low-density a-InGaZnO4 model with ρ = 5.53 g·cm⁻³, Ga atom (bonded to 4 O; 3.37 Å from the defect) at an O vacancy holding one H (charge -1; as H on metal; the missing O was bonded to 1 In and 2 Zn; nearest metals Zn at 1.2 Å, In at 1.9 Å, Zn at 2.1 Å, Ga at 3.1 Å and Zn at 3.7 Å) | DFT-r2SCAN (remark: such values missed their lab check; a learned potential made the glass; metals trap two of the electrons, and in HSE06 such forms are almost never as stable as charge +1; includes a lasting rearrangement of the glass; the sign means little, as η is near 1) | ⁷¹Ga NMR quadrupolar coupling parameter C_Q: -19.5 MHz | quadrupolar asymmetry: 0.93
a-Ga2O3, Ga atom (bonded to 4 O; to 5 O without the defect; 3.86 Å from the defect) at interstitial H (charge -1; as H on metal; nearest metals Ga at 1.6 Å, Ga at 2.5 Å, Ga at 2.6 Å, Ga at 2.8 Å and Ga at 3.7 Å) | HSE06 on r²SCAN geometries (remark: such values missed their lab check; a learned potential made the glass; usually not the lowest form at this charge; includes a lasting rearrangement of the glass) | ⁷¹Ga NMR quadrupolar coupling parameter C_Q: 10.1 MHz
a-In–Ga–Zn–O with cation ratio In:Ga:Zn = 3:2:1, Ga atom (bonded to 4 O at 1.79 to 1.90 Å) (the higher in coupling of 2 such), defect-free quenched configuration #1 | r²SCAN with semicore states (remark: such values missed their lab check; a learned potential made the glass) | ⁷¹Ga NMR quadrupolar coupling parameter C_Q: 18.4 MHz
a-In–Ga–Zn–O with cation ratio In:Ga:Zn = 1:2:1, Ga atom (bonded to 4 O at 1.85 to 1.88 Å), defect-free quenched configuration #2 | HSE06 on r²SCAN geometries (remark: such values missed their lab check; a learned potential made the glass) | ⁷¹Ga NMR quadrupolar coupling parameter C_Q: -6.1 MHz
amorphous In-Ga-Zn oxide (In:Ga:Zn = 1:3:6), Ga atom (neighbours O at 1.79, 1.89 and 1.90 Å; H at 1.62 Å; nearest metal Zn at 3.10 Å; 1.62 Å from the defect) at an O vacancy holding two H (charge 0; as two H on metals; the missing O was bonded to 1 Ga and 3 Zn; nearest metals Ga at 1.9 Å, Zn at 2.0 Å, Zn at 2.0 Å, Zn at 2.3 Å and Ga at 3.4 Å) | HSE06 on r²SCAN geometries (remark: such values missed their lab check; a learned potential made the glass; the sign means little, as η is near 1) | ⁷¹Ga NMR quadrupolar coupling parameter C_Q: -15.2 MHz | quadrupolar asymmetry: 0.90
a-In–Ga–Zn–O with cation ratio In:Ga:Zn = 1:3:2, Ga atom (bonded to 4 O; 2.80 Å from the defect) at an O vacancy (charge +2; the missing O was bonded to 1 In and 2 Ga; nearest metals Ga at 2.3 Å, In at 2.3 Å, Ga at 2.8 Å, Ga at 3.2 Å and Ga at 3.2 Å) | DFT-r2SCAN (remark: such values missed their lab check; a learned potential made the glass) | ⁷¹Ga NMR quadrupolar coupling parameter C_Q: -8.6 MHz | quadrupolar asymmetry: 0.72
amorphous In-Ga-O with In:Ga = 1:1, Ga atom (bonded to 4 O; 3.94 Å from the defect) at an O vacancy holding one H (charge -1; as H on metal; the missing O was bonded to 1 In and 2 Ga; nearest metals Ga at 1.9 Å, Ga at 2.1 Å, In at 2.2 Å, In at 3.5 Å and Ga at 3.7 Å) | LAK on r²SCAN geometries (remark: such values missed their lab check; a learned potential made the glass; metals trap two of the electrons, and in HSE06 such forms are almost never as stable as charge +1) | ⁷¹Ga NMR quadrupolar coupling parameter C_Q: 9.0 MHz
a-In–Ga–Zn–O with cation ratio In:Ga:Zn = 4:2:3, Ga atom (bonded to 5 O; 3.81 Å from the defect) at an O vacancy holding two H (charge 0; as two H on metals; the missing O was bonded to 4 In; nearest metals In at 2.1 Å, In at 2.2 Å, In at 2.6 Å, In at 2.6 Å and In at 3.3 Å) | DFT-r2SCAN (remark: such values missed their lab check; a learned potential made the glass) | ⁷¹Ga NMR quadrupolar coupling parameter C_Q: -20.1 MHz | quadrupolar asymmetry: 0.49
amorphous Ga-Zn-O with Ga:Zn = 5:1, Ga atom (bonded to 4 O and 1 H; to 5 O without the defect; 1.73 Å from the defect) at an O vacancy holding two H (charge 0; as two H on metals; the missing O was bonded to 3 Ga; nearest metals Ga at 1.6 Å, Ga at 2.0 Å, Ga at 2.1 Å, Ga at 3.5 Å and Ga at 3.5 Å) | DFT-r2SCAN (remark: such values missed their lab check; a learned potential made the glass) | ⁷¹Ga NMR quadrupolar coupling parameter C_Q: -10.6 MHz | quadrupolar asymmetry: 0.84